When La3AsSe3 (R3c) is calculated with r2SCAN meta-GGA, the ion-clamped dielectric constant (r²SCAN) is 10.18.
When PmB4 (P4/mbm) is calculated with r2SCAN meta-GGA, the enthalpy of formation is -0.65 eV/atom.
Experimentally, CaO (Fm-3m) has a formation enthalpy of -635.1 kJ/mol (cubic, 298 K). When rocksalt CaO (#225) is calculated with HSE06 hybrid DFT, the enthalpy of formation is -3.00 eV/atom.
We ran HSE06 hybrid DFT on BaAlF$_5$ (#14) and found that its calculated E$_g$^dir is 9.67 eV.
When the (001) surface of Sr2GaTaO6 (I4/m) is calculated with r2SCAN meta-GGA, the surface formation energy is 1.33 J/m2.
We ran r2SCAN meta-GGA on the (110) surface of LiTb4Ni (F-43m) (no spin) and found that its surface formation energy is 1.06 J/m2.
We ran r2SCAN meta-GGA on SrLa$_7$Zr$_6$N$_{14}$ (#148) and found that its modulus of rigidity (G) is 104 GPa and its E is 260 GPa.
We ran r2SCAN meta-GGA on the (10-12) facet of YCu$_2$ (#191) and found that its surface formation energy is 1.35 J/m2.